DFT results

[rev-vdW-DF2] (010)-oriented AlGa3N3P surface in Cm, No. 8, 6.7 Å thin film (remark: doubtful: it includes the strain energy of another functional's geometry): surface energy = 1.00 J/m²
[PBEsol] (001)-oriented AlN surface in Fm-3m, No. 225, 4.0 Å thin film: surface energy = 1.53 J/m²
[PET-OMAD-S (machine-learned potential)] (11-20)-oriented TiS surface in P-6m2, No. 187, 11.3 Å thin film: surface energy = 1.77 J/m²
[PET-MAD-S 1.6 (machine-learned potential)] C49 TiSi2 in Cmcm, (001) surface, 7.2 Å film: surface energy = 1.86 J/m²